DFT results

With r2SCAN0, we obtain for Ba7Ca16HgBr48 [Cm] a total magnetic moment per atom of 0.00 μ_B/atom.
With r2SCAN+rVV10, we obtain for gallium aluminum fluoride (Ga2AlF7) [Cmcm, orthorhombic] a total magnetic moment per atom of 0.00 μ_B/atom.
With r2SCAN, we obtain for Al2TiO5 [Pnma] a total magnetic moment per atom of 0.00 μ_B/atom.
With r2SCAN, we obtain for Zn3V2O8 (zinc orthovanadate) [R-3m, rhombohedral] a total magnetic moment per atom of 0.00 μ_B/atom.
With r2SCAN+rVV10, we obtain for Bi2O2Se (bismuth oxyselenide) [I4/mmm, tetragonal] a total magnetic moment per atom of 0.00 μ_B/atom.
With r2SCAN+U, we obtain for iron titanium oxide (Fe8TiO14) [R3, rhombohedral] a total magnetic moment per atom of 0.14 μ_B/atom.
Calculations on hafnium cadmium indium boride (Hf4Cd4InB6) [P3m1, trigonal] with r2SCAN yield a total magnetic moment per atom of 0.00 μ_B/atom.
With HSE06, we obtain for zinc titanium oxide (Zn2Ti5O12) [P6_3mc, hexagonal] a total magnetic moment per atom of 0.00 μ_B/atom.
Calculations on zirconium sulfide (Zr9S2) [I4_1/amd, tetragonal] with r2SCAN yield a total magnetic moment per atom of 0.00 μ_B/atom.
With r2SCAN+rVV10, we obtain for CuTe [P63mc] a total magnetic moment per atom of 0.00 μ_B/atom.
With r2SCAN, we obtain for yttrium protactinium oxide (YPaO4) [R-3m, rhombohedral] a total magnetic moment per atom of 0.00 μ_B/atom.
Calculations on (NH4)6Rb3TlMg9RuF30 [P1, triclinic] with HSE06 yield a total magnetic moment per atom of 0.00 μ_B/atom.
With r2SCAN, we obtain for TaW7 [Im-3m] a total magnetic moment per atom of 0.00 μ_B/atom.
With HSE06, we obtain for α-gadolinium sesquisulfide a total magnetic moment per atom of 0.00 μ_B/atom.
With r2SCAN+rVV10, we obtain for SrGaSbO [R3m, rhombohedral] a total magnetic moment per atom of 0.00 μ_B/atom.
Calculations on calcium ferrite-type CaAl2O4 [Pnma, orthorhombic] with r2SCAN yield a total magnetic moment per atom of 0.00 μ_B/atom.